DFT results

With HISS, we obtain for fluorine substituting for oxygen in amorphous InGaZnO4 with a low density of 5.24 g/cm³ (at an O site originally bonded to Ga at 1.83 Å, Zn at 1.98 Å, In at 2.05 Å) (remark: a learned potential made the glass; not checked against measurements; one site in one model) a Fermi level, counted upwards from the conduction band minimum, at which the ion takes two electrons and parts into a neutral O vacancy and a distant ion (charge +1) of -0.08 eV.
Calculations on the reaction IrCl(CO)3(g) + Zn(C2H5)2(g) → Ir(s) + Zn(C2H5)Cl(g) + 1/2 C2H4(g) + 1/2 C2H6(g) + 3 CO(g) with rev-vdW-DF2 (remark: this method missed its lab check, putting depositions too far uphill) yield an electronic reaction energy of 0.98 eV, a reaction free energy with each gas at 1 bar (200 °C) of -1.14 eV, a reaction free energy with each gas at 1 bar (300 °C) of -1.54 eV and a reaction free energy with each gas at 1 bar (400 °C) of -1.94 eV.
Calculations on La on Hf's site next to W on Hf's site in monoclinic HfO2 (P21/c) (charge 0, spin 1/2, about C1 symmetry, nucleus: W with 7 O at 1.92 to 2.23 Å, part of the defect and with the most spin) with HSE06 yield a net spin on the atom (in its Voronoi cell) of 0.744 electrons, a net s spin on the atom (in its PAW sphere) of 0.040 electrons, a net p spin on the atom (in its PAW sphere) of 0.003 electrons, a net d spin on the atom (in its PAW sphere) of 0.726 electrons and a net f spin on the atom (in its PAW sphere) of 0.001 electrons.
Calculations on a substitutional Zn dopant complexed with a substitutional Ga dopant in Si (net spin 1 μB at charge 0 and 0 μB at charge -1) with HSE06 (remark: such barriers missed their lab check, and real ones can be far lower) yield a classical capture barrier from the configuration-coordinate curves (electron capture at charge 0) of 1.38 eV and a Marcus capture barrier (hole capture at charge -1) of 0.08 eV.
With optB86b-vdW on r2SCAN geometries, we obtain for Nb dissolved in Pd2Si (P-62m, #189) (rich limits set by the pure elements or spontaneous vacancies, ignoring other compounds) (remark: the same calculation in r2SCAN missed its lab check) an equilibrium activation energy of diffusion by Pd vacancies, from its most stable site (Pd-rich) of 4.27 eV and an equilibrium activation energy of diffusion by Pd vacancies, from its most stable site (Si-rich) of 2.31 eV.
With r²SCAN, we obtain for ZnTe:Li (F-43m, [Li] = 1.1×10²¹ cm⁻³, 6.25% of the Zn sublattice) (periodic array of neutral dopants, at the undoped r2SCAN+rVV10 lattice, no spin-orbit coupling) (remark: the same calculation in HSE06 missed its lab check) a rise of the absorption edge of 0.531 eV, an optical effective mass of the holes of 0.574 m_e and a unscreened plasma energy of 1.63 eV.
Calculations on a recoiling Se atom in WSe2 (2H polytype, bonded to 3 W, 150-atom cell at 0 K, at r2SCAN+rVV10's lattice, kicked about 3° off the line of one of its bonds, away from that neighbour, 98° from pointing at a bonded neighbour, 133° from the c axis, on a line that passes 2.3 Å from the Se atom 3.0 Å ahead, one trajectory after a recoil of 10.9 eV) with HSE06 on r2SCAN geometries (remark: not checked against measurements) yield an energy stored in the relaxed damage of 6.88 eV.
With r²SCAN, we obtain for Si on Ga's site next to a vacancy of Ga in zinc-blende GaP (F-43m) (charge -2) a Bader charge of P (one atom 1.1 Å from the defect's centre) of -0.96 e, a Bader charge of P (mean over 2 atoms 2.9 Å from the defect's centre) of -0.67 e, a Bader charge of P (mean over 2 atoms 3.0 Å from the defect's centre) of -1.03 e, a Bader charge of Ga (mean over 2 atoms 3.2 Å from the defect's centre) of 0.78 e, a Bader charge of Ga (mean over 2 atoms 3.3 Å from the defect's centre) of 0.77 e and a Bader charge of P (one atom 3.8 Å from the defect's centre) of -0.68 e.
With rev-vdW-DF2 with HSE06 band edges, we obtain for Br on the P site in cubic BP (with the pure elements as reservoirs) (remark: not checked against measurements) a formation energy with Fermi level in mid gap of 5.24 eV and a most stable charge with Fermi level in mid gap of 1 e.
With r²SCAN, we obtain for an O atom (bonded to 1 In and 3 Zn; to 2 In and 2 Zn without the defect; 2.49 Å from the defect) at interstitial H (charge -1; as H on metal; nearest metals Zn at 1.7 Å, In at 1.8 Å, Zn at 2.7 Å, Zn at 2.8 Å and Zn at 3.0 Å) in amorphous 2:1:3 indium-gallium-zinc oxide (remark: not checked against measurements; a learned potential made the glass; usually not the lowest form at this charge; includes a lasting rearrangement of the glass; without the cell's charged background, about 0.2 eV higher per unit of positive charge; with the core hole its sign may differ) an initial-state O 1s binding-energy shift (relative to its element's mean in the defect-free film) of -0.33 eV and an initial-state O 1s binding-energy shift (relative to the same atom without the defect) of -0.14 eV.
With HSE06 ΔSCF on r2SCAN+rVV10 geometries, we obtain for an O atom (in C4H10AlO2; bonded to C and Al; one of 2 alike) of the adsorbed product of the step O-AlMe(OiPr)* + H2O2 → O-Al(OMe)(OiPr)* + H2O (earlier: AlMe2(OiPr) monomer binds at O-H and loses Me as CH4) on hydroxyl-terminated α-Al2O3(0001) at a bridging OH coverage of 15.3 nm⁻² (coverage 0.73 per nm²) (remark: its lab check passed, but had no case like this; the product may have lower forms) a core-level O 1s binding energy (from the vacuum level of the adsorbate-free surface, calibrated to one measured line) of 534.96 eV and a core-level O 1s binding-energy shift (relative to the substrate's own line) of 0.80 eV.
Calculations on the gas-phase protolysis MoH(NH2)Cp2 + NH3 → Mo(NH2)2Cp2 + H2 with ωB97X-D3(BJ) yield a Mo-H distance (reacting bond in the first reactant) of 1.66 Å, a Mo-H Mayer bond order (reacting bond in the first reactant) of 0.82, a Hirshfeld charge on the Mo in the first reactant of 0.47 e, a H-N distance (reacting bond in the second reactant) of 1.01 Å and a H-N Mayer bond order (reacting bond in the second reactant) of 1.00.
Calculations on the product complex of the gas-phase protolysis Pt(MeCp)(CH3)3 + CH3SH → Pt(CH3S)(CH3)3 + MeCpH (singlet; MeCpH: 1-methylcyclopentadiene) with ωB97X-D3(BJ) yield a Pt-C distance (bond that the reaction breaks) of 2.51 Å, a Pt-C Mayer bond order (bond that the reaction breaks) of 0.49, a H-S distance (bond that the reaction breaks) of 4.80 Å, a H-S Mayer bond order (bond that the reaction breaks) of 0.00, a Pt-S distance (bond that the reaction forms) of 2.32 Å and a Pt-S Mayer bond order (bond that the reaction forms) of 0.89.
Calculations on a Cl atom (bonded to Hf; one of 4 alike) of intact adsorbed HfCl4 on (101)-oriented α-cristobalite SiO2 with 4.9 × 10¹⁴ surface OCH3 groups/cm² (coverage 0.61 per nm²) with HSE06 ΔSCF on r2SCAN+rVV10 geometries (remark: not checked against measurements) yield a core-level Cl 2p3/2 binding-energy shift (relative to Cl bonded to Hf in gaseous HfCl4) of -3.14 eV.
Calculations on Ge on Zr's site next to Ta on Zr's site in monoclinic ZrO2 (P21/c) (in its lowest form at each charge) with DD-r2SCAN (remark: not checked against measurements) yield a relaxation volume (charge -1, Fermi level at the valence band top) of 4.8 Å³, a relaxation volume (charge -1, Fermi level at the conduction band bottom) of 4.5 Å³, a slope of the formation energy with tensile biaxial strain in the (001) plane (charge -1, Fermi level at the valence band top) of -85 meV/% and a slope of the formation energy with tensile strain under uniaxial stress along [100] (charge -1, Fermi level at the valence band top) of -77 meV/%.
With r2SCAN on HSE06 geometries, we obtain for Tc on the Ga site in β-Ga2O3 (charge +3, spin 1/2, on the Ga site with 4 O at a mean 1.84 Å, about Cs symmetry, nucleus: Tc with 4 O at 1.73 to 1.76 Å, part of the defect and with the most spin) a net spin on the atom (in its Voronoi cell) of 0.676 electrons.
Calculations on an ordered monolayer of the thiol C8H18S (R-SH → RS* + H*, R = octyl, H* on a surface anion) on bare MgO(100) with BEEF-vdW on rev-vdW-DF2 geometries (remark: this kind of calculation missed its lab check; at one density or more, protons moved, so the layer isn't quite the equation's product) yield a packing density with the lowest energy per molecule (out of 3.25, 3.79 and 4.55) of 3.79 molecules/nm².
Calculations on ZnTe (F-43m, #216) (in shear on (111) along [1-10], other stresses relaxed) with r²SCAN yield a volume change (at 21% shear strain) of -1.0 %, a volume change (at 24.5% shear strain) of -1.5 %, a volume change (at 28% shear strain) of -2.1 %, a volume change (at 31.5% shear strain) of -2.7 %, a volume change (at 35% shear strain) of -3.4 % and a volume change (at 38.5% shear strain) of -4.2 %.
Calculations on an In atom (bonded to 5 O; 3.46 Å from the defect) at interstitial H (charge -1; as H on metal; nearest metals Zn at 1.6 Å, In at 2.0 Å, Zn at 2.4 Å, Zn at 2.6 Å and Zn at 3.2 Å) in amorphous 5:1:6 indium-gallium-zinc oxide with r²SCAN (remark: not checked against measurements; a learned potential made the glass; usually not the lowest form at this charge; includes a lasting rearrangement of the glass; without the cell's charged background, about 0.2 eV higher per unit of positive charge; with the core hole its sign may differ) yield an initial-state In 1s binding-energy shift (relative to its element's mean in the defect-free film) of 0.51 eV and an initial-state In 1s binding-energy shift (relative to the same atom without the defect) of 0.08 eV.
With HSE06 ΔSCF on r2SCAN geometries, we obtain for Ta on the Hf site complexed with La on the Hf site in HfZrO4 (Pc, #7) (polar orthorhombic phase, Hf and Zr in alternate (001) planes, charge 0, atom: O with 1 Zr at 2.02 Å, 1 Hf at 2.05 Å and 1 La at 2.22 Å, 2.2 Å from the defect) (remark: such values missed their lab check) a core-level O 1s binding-energy shift (relative to the same site in the perfect crystal) of -0.28 eV and a core-level O 1s binding-energy shift (relative to the mean over O's sites in the perfect crystal) of -0.52 eV.
With r²SCAN, we obtain for a free-standing 0.43 nm diameter [100] nanowire of TaN (Fm-3m) (6 atoms per repeat, as Ta3N3) (remark: this method missed its lab check on elements' work functions) a work function of 3.74 eV.
With HSE06, we obtain for a (V_N + 2F) defect near the interface of Al2O3 with the GaN(0001) substrate (0.9 Å into the GaN from interface 2, the N face, (000-1), of GaN against Al2O3) (remark: one site in one model; includes a wider rearrangement of the stack; its depth differs with its charge; not checked against measurements) a binding energy (positive if bound) relative to 2 free F atoms (charge +1 before and after) of 8.76 eV, a binding energy (positive if bound) relative to 2 free F atoms (Fermi level at mid-gap of GaN) of 8.76 eV and a binding energy (positive if bound) relative to 2 free F atoms (Fermi level at the CBM of GaN) of 8.76 eV.
With HSE06, we obtain for N on S's site next to P on S's site in 2H-MoS2 (P63/mmc) (2H polytype, at the measured lattice, charge 0, C3v symmetry, local vibrational mode: the highest of 2, 2-fold degenerate) (remark: the structure may be metastable in r2SCAN) a harmonic wavenumber of 668 cm-1.
With PW6B95-D3(BJ)//ωB97X-D3(BJ), we obtain for the product complex of the gas-phase ligand exchange Rh(EtCp)(cod) + AlH3 → RhH(cod) + AlH2(EtCp) (singlet; cod: 1,5-cyclooctadiene) (remark: not checked against measurements) an enthalpy at 298 K relative to the separated reactants of -97.3 kJ/mol.